Calculated properties

With DD-PBE0, we obtain for interstitial O in amorphous In-Ga-Zn oxide (In:Ga:Zn = 3:2:1) (at a site where it rests at charge 0 as a peroxide ion, with O bonded to In at 2.10 Å, In at 2.12 Å, and O bonded to Zn at 2.18 Å, In at 2.21 Å) (remark: a learned potential made the glass; not checked against measurements, and a related check on crystals missed; a single hole may be bound too weakly; one site in one model; a lower form of another sort isn't counted) a U_eff of -0.88 eV.